First-principles data

At the r²SCAN level, LaFe₂Ge₂ (I4/mmm, No. 139) shows a density of states at the Fermi energy of 0.55 per eV per atom.
At the r2SCAN+U level, CaCuIrO5 (P-1) shows a distance between the nearest iridium and oxygen atoms of 1.85 Å, a distance between the nearest copper and oxygen atoms of 1.86 Å and a distance between the nearest calcium and oxygen atoms of 2.29 Å.
At the r²SCAN level, CaCo₂Si₃ (Cmcm, No. 63) shows a ρλ along the worst axis of 22.4 ×10⁻¹⁶ Ω m².
At the r2SCAN with spin–orbit coupling level, (C₆H₈N₄)Cl₂ (C2/m, No. 12) shows a valence-band spin-splitting energy of 0.00 meV, a linear-in-k valence-band spin-splitting parameter of 0.00 eV Å, a spin-splitting energy ΔE (CB) of 0.00 meV and a conduction-band spin-splitting coefficient α of 0.00 eV Å.
At the r²SCAN level, SrMgCo₂Ge₂ (P3̄m1, No. 164) shows an elastic stiffness C11 of 167 GPa, an elastic stiffness C12 of 40.3 GPa, an elastic stiffness C13 of 19.4 GPa, an elastic stiffness C33 of 135 GPa, an elastic stiffness C44 of 41.9 GPa and an elastic stiffness C14 of 15.9 GPa.
According to r2SCAN shifted to the HSE06 gap, GaCmO3 (Pnma) has a RI at 589 nm (along a) of 2.12, a n (E ∥ b, λ = 589 nm) of 2.11 and a n (E ∥ c, λ = 589 nm) of 2.13.
According to r²SCAN, TiMo2 (Fmmm) has an absorptive part of the interband relative permittivity at 0.5 eV of 58, an absorptive part of the interband relative permittivity at 0.75 eV of 44, an absorptive part of the interband relative permittivity at 1 eV of 37, an absorptive part of the interband relative permittivity at 1.25 eV of 31, an absorptive part of the interband relative permittivity at 1.5 eV of 33 and an absorptive part of the interband relative permittivity at 2 eV of 27.
According to r2SCAN+rVV10, C₁₁H₉ClN₂ (P1̄, No. 2) has an elastic stiffness C45 of -1.1 GPa, an elastic stiffness C46 of -0.4 GPa and an elastic stiffness C56 of -1.0 GPa.
According to r²SCAN, La₂MgCoZn (P4/mmm, No. 123) has a principal component of the electric field gradient at the lanthanum site of 9.93 ×10²¹ V/m², a La quadrupolar asymmetry parameter ηQ of 0.79, a magnitude of e²qQ/h at the La site of 49.5 MHz, a highest-frequency La NQR line of 9.89 MHz, a principal component of the electric field gradient at the magnesium site of -1.86 ×10²¹ V/m² and a Mg quadrupolar asymmetry parameter ηQ of 0.00.
According to r²SCAN, KNb₁₃O₃₃ (C2/m, No. 12) has a hole effective mass along b of 2.6 m₀.
According to r2SCAN+U, Sr₂MnReO₆ (P2₁/c, No. 14) has a rigidity modulus of 56.3 GPa, an elastic modulus of 148 GPa, a Poisson's ratio ν of 0.32, a density of 6.65 g/cc, a modulus of hydrostatic compression of 136 GPa and a universal anisotropy index A^U of 0.16.
At the r2SCAN+rVV10 level, AgAuTe₂ (Immm, No. 71) shows a density of 8.81 g/cc.
At the r²SCAN level, YNi2Al5 (Immm) shows an elastic stiffness C11 of 197 GPa, an elastic stiffness C12 of 74.9 GPa, an elastic stiffness C13 of 49.8 GPa, an elastic stiffness C22 of 197 GPa, an elastic stiffness C23 of 80.5 GPa and an elastic stiffness C33 of 187 GPa.
According to r2SCAN shifted to the HSE06 gap, CaGdAgF₆ (P6̄, No. 174) has an ordinary refractive index at 589 nm of 1.62 and a n (E ∥ c, λ = 589 nm) of 1.64.
At the HSE level, Ca₃Hf₃TaN₈ (R3̄m, No. 166) shows a calculated bandgap energy of 0.00 eV.
According to r²SCAN, HgZnS₂ (Cm, No. 8) has a m*_DOS (electrons) of 0.12 m₀, a 300 K effective density of conduction-band states NC of 1e+18 cm⁻³, an energy separation to the next conduction band of 1.42 eV, a hole mass of 0.57 m₀, a hole density-of-states effective mass of 0.89 m₀ and a valence-band effective DOS at 300 K of 2.1e+19 cm⁻³.